{"formula": "Ni₃Te₂", "sg": "P2₁/m", "xc": "GGA-PBEsol", "N(E) within ~0.2 eV of E_F [states/eV per atom]": 0.816}